DFT results

When VFe3Pt12 (P4/mmm) is calculated with r2SCAN, the volume is 14.7 Å3/atom.